Simulation summary

F in-diffusion at the Si-terminated (101̄1) surface of hexagonal MoSi₂, the most weakly bound atom of an adsorbed layer of 9.8 F atoms/nm² (7 per cell), with the others left on the surface, from its most stable site up to 2.15 Å deep to that 2.15 to 4.3 Å deep
functional: RPBE + harmonic transition-state theory on rescaled rev-vdW-DF2 geometries and vibrations
remark: not checked against measurements; a whole plane shifted sideways, so it may depend on the slab's size
log10 of the rate coefficient in 1/s at 200 °C: 2.0
log10 of the rate coefficient in 1/s at 300 °C: 3.9
log10 of the rate coefficient in 1/s at 400 °C: 5.3

inward diffusion of N at the Si/Ti-terminated C54-TiSi₂(131) surface, axes a < b < c, the most weakly bound atom of an adsorbed layer of 9.5 N atoms/nm² (7 per cell), with the others left on the surface, from its most stable site up to 2.15 Å deep to that 2.15 to 4.3 Å deep
functional: BEEF-vdW + harmonic transition-state theory on rescaled rev-vdW-DF2 geometries and vibrations
remark: not checked against measurements; the layer reconstructs the surface, and other reconstructions may be lower
log10 of the rate coefficient in 1/s at 200 °C: -8.9
log10 of the rate coefficient in 1/s at 300 °C: -5.1
log10 of the rate coefficient in 1/s at 400 °C: -2.4

diffusion of subsurface P toward the Si/Ti-terminated Ti₅Si₃(0001) surface, 2.1 P atoms/nm², from its most stable site up to 2.15 Å deep to that on the surface
functional: BEEF-vdW + harmonic transition-state theory on rescaled rev-vdW-DF2 geometries and vibrations
remark: not checked against measurements
log10 of the rate coefficient in 1/s at 200 °C: -16.1
log10 of the rate coefficient in 1/s at 300 °C: -11.0
log10 of the rate coefficient in 1/s at 400 °C: -7.5

outward diffusion of N at the stepped Rh(211) surface, 1.4 N atoms/nm², from its most stable site 2.15 to 4.3 Å deep to that up to 2.15 Å deep
functional: BEEF-vdW + harmonic transition-state theory on rescaled rev-vdW-DF2 geometries and vibrations
remark: the same calculation in rev-vdW-DF2 missed its lab check
log10 of the rate coefficient in 1/s at 200 °C: 1.5
log10 of the rate coefficient in 1/s at 300 °C: 3.5
log10 of the rate coefficient in 1/s at 400 °C: 4.9